Calculations on a neutral Sb vacancy defect (next to 1 B) in In$_4$BSb$_5$ [Cm] (30-atom cell) with r²SCAN yield a maximum atomic displacement in the host lattice of 1.082 Å.
With PBEsol, we obtain for ZrTa$_2$C$_3$ [C2/c] a density of states within about 0.4 eV of the Fermi energy of 0.287 states/eV per atom.
With PBEsol, we obtain for Pd$_9$Au$_2$Zn [P4/mmm] a density of states within about 0.4 eV of the Fermi energy of 1.053 states/eV per atom.
Calculations on TiV$_3$In$_2$ [Amm2] with LDA (remark: doubtful: it includes the strain energy of another functional's geometry) yield an E$_f$ of 0.01 eV/atom.
Calculations on Ba$_2$InO$_3$Br(100) [P4/nmm] (10.6 Å film) with TASK yield a calculated direct gap E$_g$,dir of 2.885 eV.
With GAM, we obtain for Pb$_3$S$_2$Se(010) [C2/c] (6.3 Å film) (remark: doubtful: it includes the strain energy of another functional's geometry) an E$_{surf}$ of 0.45 J/m^2.
Calculations on Sr at the Zr position in Zr$_4$Co$_7$Ge$_6$ [Im$\bar{3}$m] (1 in 8) with PET-OMat-S (machine-learned potential) yield an energy of substitution of 2.52 eV.
With PBEsol, we obtain for BaPbCl$_4$(101) [P4/mmm] (16.3 Å film) an ionization energy of 6.89 eV.
With HSE06, we obtain for AuGaTe$_2$ [I$\bar{4}$2d] a calculated maximum gap around the Fermi energy of 0.217 eV and a calculated ε(lowest unoccupied) − ε(highest occupied) of 0.217 eV.
Calculations on Zr$_2$TiPdNi$_3$As$_4$ [Pm] with HSE06 yield a calculated ε(lowest unoccupied) − ε(highest occupied) of 0.000 eV.
With r²SCAN, we obtain for Th$_7$Te$_{12}$ [P$\bar{6}$] a density of states within about 0.4 eV of the Fermi energy of 0.389 states/eV per atom.
With PET-OMat-S (machine-learned potential), we obtain for the neutral C interstitial in Nb$_3$Ru$_5$Co$_2$Ag$_2$ [Pm] (24-atom cell, from the pure elements) a formation energy of 0.61 eV.
Calculations on a neutral Cd vacancy defect (site 2 of 4) in Cd$_4$Zn$_3$S$_6$Se [R3m] (42-atom cell) with LDA (remark: doubtful) yield a net spin magnetisation per cell of 0.372 μ_B and a largest single-site spin moment (m$_{max}$) of 0.090 μ_B.
With r2SCAN+SOC, we obtain for Heusler VRu$_2$Ga a calculated bandgap of 0.00 eV.
Calculations on PdSe$_2$ [Pa$\bar{3}$] with r2SCAN+SOC yield a density of states within about 0.4 eV of the Fermi energy of 0.558 states/eV per atom.
With MACE-MPA-0 (machine-learned potential), we obtain for Al at the Fe position in Hf$_4$FePt [P4/mcc] (1 in 4) an energy of substitution of 0.31 eV.
Calculations on Ag substituting for In in rock-salt InP [Fm-3m] (1 in 16) with PBEsol yield a density of states within about 0.4 eV of the Fermi energy of 0.466 states/eV per atom.
Calculations on a 2D sheet of LaAt$_3$ [Cmcm] (2 layers) with r2SCAN+D4 yield a CBM depth below vacuum of 3.65 eV.
With PBEsol, we obtain for the (10-10) surface of MgYPd [P-62m] (12.8 Å film) a calculated bandgap of 0.00 eV.
With MACE-MPA-0+D3(BJ) (machine-learned potential), we obtain for a 2D sheet of WMoS$_3$Se [Cm] (1 layer) a cleavage energy of 0.51 J/m^2.
Calculations on Sr substituting for Nb in beta-Nb2C [P-31m] (1 in 18) with PBEsol yield a density of states within about 0.4 eV of the Fermi energy of 0.589 states/eV per atom.
Calculations on Te substituting for S in GaPSSe3 [P1] (1 in 6) with r2SCAN-L (remark: doubtful: it includes the strain energy of another functional's geometry) yield an energy of substitution of 0.77 eV.
With HSEsol, we obtain for I at the Te position in HfPtSe$_2$Te$_2$ [P$\bar{3}$m1] (1 in 8) a density of states within about 0.4 eV of the Fermi energy of 0.217 states/eV per atom.
Experiment gives undoped BP (phase not stated) a band gap of 2.1 eV (approximate value). Calculations on Sb substituting for P in wurtzite BP [P63mc] (1 in 36) with PBEsol yield a calculated maximum gap around the Fermi energy of 0.801 eV and a calculated ε(lowest unoccupied) − ε(highest occupied) of 0.801 eV.